{"formula": "rhombohedral LaAlO3", "sg": "R-3c", "case": "N on O's site", "xc": "DD-RSH-CAM", "remark": "this method missed its lab check on levels", "zero-phonon transition energy for electron capture by the q = 0 defect [eV]": 3.65, "dFC (electron capture, initial charge state 0) [eV]": 1.12, "⟨ħω⟩ (e⁻ capture, initial q = 0) [meV]": 64, "lower-bound estimate of the Huang–Rhys parameter S for electron trapping in charge state 0": 17.7, "classical electron capture barrier for charge state 0 [eV]": 1.42, "emission maximum assuming radiative electron capture by a center of charge 0 [eV]": 2.53}
{"formula": "aqueous conversion of [Bi(SO4)(OH)(H2O)5] (distorted pentagonal bipyramidal, singlet, ligand bound by 1 sulfuryl O) to [Bi(SO4)(OH)(H2O)4] (pentagonal bipyramidal, singlet, ligand bound by 2 sulfuryl O)", "case": "balanced by liquid water; ligand, in any protonation state: sulfate", "xc": "ωB97M-V/SMD//B3LYP-D4 with no outer waters", "remark": "not checked against measurements", "standard-state Gibbs free energy change (25 °C) [kJ/mol]": -10.0}
{"formula": "amorphous SiO2 with one OH group to six Si (modelled as Si36O75H6)", "case": "reaction Si-OH + H2S → Si-SH + H2O of one molecule with one Si-OH bond, at one 1.61 Å bond picked as typical, with the attacked Si bonded to 4 O, and the leaving O to 1 H and 1 Si at an angle of 120° to the bond", "xc": "r2SCAN+rVV10", "remark": "barely checked against measurements; the glass is a bond-switching model; probably about 0.2 eV too low, to judge by coupled cluster on molecules", "energy of the transition state with respect to the separated reactants (free molecule and glass) [eV]": 1.53, "reaction barrier measured from the molecule's most stable state beside the bond [eV]": 2.03}
{"formula": "CHCHCHCC* + O* → CCHCHCC* + OH* on Ir(100)", "xc": "harmonic transition-state theory on optB88-vdW//rev-vdW-DF2", "remark": "the same calculation in rev-vdW-DF2 missed its lab check on barriers", "base-10 logarithm of the per-site reverse rate constant in s⁻¹ at 300 °C and unit coverages": 10.5}
{"formula": "non-crystalline Ga-Zn oxide of metal composition Ga:Zn = 2:1", "case": "O atom (bonded to 2 Ga and 2 Zn; 2.42 Å from the defect) at interstitial H (charge -1; as H on metal; nearest metals Ga at 1.7 Å, Zn at 1.8 Å, Ga at 2.2 Å, Zn at 3.0 Å and Ga at 3.1 Å)", "xc": "HSE06 on r2SCAN geometries", "remark": "such values missed their lab check; a learned potential made the glass; usually not the lowest form at this charge", "electric quadrupole coupling constant C_Q of the O-17 nucleus [MHz]": -2.99}
{"formula": "interstitially incorporated H close to where the SiO₂ film meets the 4H-SiC(11-20) substrate", "case": "depth of 1.8 Å in amorphous SiO₂ from interface 1, 1 O neighbor(s) in charge state +1, 1 O neighbor(s) in charge state -1", "xc": "HSE06", "remark": "one site in one model; the H stays a proton, with its electrons on the stack's own atoms", "integrated spin density in charge state -1 [μB]": 0.00, "shortest bond length of the H atom, to O, charge state -1 [angstrom]": 0.977, "atomic charge of H in the intrinsic atomic orbital basis, charge state -1 [e]": 0.39}
{"formula": "single Hf adatom on clean TiC(100)", "xc": "RPBE", "remark": "the same calculation in r2SCAN+rVV10 missed its lab check on metal adatoms", "energy change on adsorbing an isolated atom on the surface (negative if bound) [eV]": -4.052}
{"formula": "the reaction Ru(CH2CHCHCH2)(CO)3* → Ru(CH2CHCHCH)(CO)3* + H* on Ru(0001) precovered with 7.5 NH per nm²", "case": "1.59 nm² cell", "xc": "optB88-vdW//rev-vdW-DF2", "remark": "the same calculation in rev-vdW-DF2 missed its lab check on clean surfaces' barriers; the layer has a lower arrangement that the search missed; it binds differently on the clean surface", "ΔΔE_TS (covered − clean, each vs. gas phase) [eV]": 1.57}
{"formula": "molybdenum", "sg": "No. 229", "case": "substitutional-interstitial Mg-O pair (Mg on the Mo site), supercell size: 108 sites", "xc": "PBEsol on rescaled r2SCAN geometries", "remark": "not checked against measurements; the interaction reaches far, so further shells and periodic images may matter; only an order of magnitude, with no vibrational entropy", "equilibrium log₁₀[c_pair/(c1 c2)] in dilute solution at 100 °C (c1 and c2 for unpaired atoms, all concentrations per host atom)": 16.3, "equilibrium log₁₀[c_pair/(c1 c2)] in dilute solution at 400 °C (c1 and c2 for unpaired atoms, all concentrations per host atom)": 9.2}
{"formula": "gallium(III) nitride", "case": "(Hᵢ–Li_Ga) defect complex, charge +1, spin 1, about Cs symmetry, nucleus: Ga with 4 N at 1.91 to 1.96 Å, 3.84 Å from the atom with the most spin, mean of 2 alike", "xc": "PBEsol on HSE06 geometries", "e²qQ/h for ⁶⁹Ga [MHz]": -13.0, "Voronoi spin population of the atom [electrons]": 0.001}
{"formula": "amorphous Ga2O3", "case": "O atom (bonded to 3 Ga; 3.62 Å from the defect) at an O vacancy with one H 2.4 Å away (charge -1; as H on metal; the missing O was bonded to 4 Ga; the metals nearest to the vacant site are Ga at 1.2 Å, Ga at 1.5 Å, Ga at 3.2 Å, Ga at 3.4 Å and Ga at 3.4 Å)", "xc": "r2SCAN", "remark": "not checked against measurements; a learned potential made the glass; metals trap two of the electrons; without the cell's charged background, about 0.2 eV higher per unit of positive charge; with the core hole its sign may differ", "O 1s BE shift (initial state only) vs. mean O BE of the defect-free film [eV]": 0.17, "O 1s BE shift (initial state only, same atom, defective minus pristine) [eV]": -0.13}
{"formula": "cation-codoped polar orthorhombic Hf₀.₅Zr₀.₅O₂ containing Sc (12.5% of cation sites) and W (6.25% of cation sites)", "case": "stress-free, single Hf₁₃Zr₁₃Sc₄W₂O₆₄ special quasirandom structure, collective polarization reversal through the nonpolar tetragonal intermediate", "xc": "r2SCAN", "remark": "the same calculation in r2SCAN+rVV10 missed its lab check; the tetragonal structure is distorted; real films switch at far lower fields", "theoretical intrinsic coercivity from the steepest slope of the polarization-reversal path, forward [MV/cm]": 11.9, "homogeneous-switching coercive field from the path's steepest slope, backward [MV/cm]": 9.4}
{"formula": "hydroxylated bixbyite-phase Y₂O₃(111) with 3.1 × 10¹⁴ bridging OH per cm²", "case": "band of the rock of CH3 bonded to Si (the highest in wavenumber of 3 such; 3 modes per cell) at the reacting site after the step O-H* + SiMe3(NMe2) → O-SiMe3* + HNMe2, 1.9 nm² per periodic cell", "xc": "r2SCAN+rVV10", "remark": "such values missed their lab check in r2SCAN+rVV10; the product may have lower forms", "intensity-weighted average harmonic wavenumber [cm^-1]": 845, "harmonic frequency ω of the deuterated analog (D for H) [cm^-1]": 726}
{"formula": "N₂H₄(ads) on clean Ni(111)", "case": "molecularly adsorbed at 1.20 per nm²", "xc": "vdW-DF2", "remark": "the same calculation in r2SCAN+rVV10 missed its lab check", "adsorption energy (negative if bound) [eV]": -0.83}
{"formula": "InP(100)-(2×2), ending in P dimers with one H each", "case": "recoil ejection of H from the surface, kick along the outward normal to the H atom, which has 1 H-P bond to the surface and is outermost, 1.39 nm² cell at 0 K, one trajectory after a recoil of 3.532 eV", "xc": "r2SCAN molecular dynamics", "largest force drawing H back toward the surface [eV/Å]": 3.24, "H rise at F_max [angstrom]": 0.53, "trajectory angle to the surface normal upon detachment of the hydrogen [degrees]": 17, "in-plane kinetic energy of H on leaving the surface [eV]": 0.02, "kinetic energy of the substrate when H clears the surface [eV]": 0.07, "largest slab-atom displacement at the moment the ejected H comes clear [angstrom]": 0.08}
{"formula": "one Ca atom on free-standing monolayer h-BN with a six-atom hole (one ring)", "case": "where it lands, in a periodic sheet of 66 atoms", "xc": "r2SCAN+rVV10", "highest occupied level relative to vacuum on the atom side [eV]": -5.06, "bottom empty electronic level, measured from the vacuum level on the side where the atom sits [eV]": -2.92}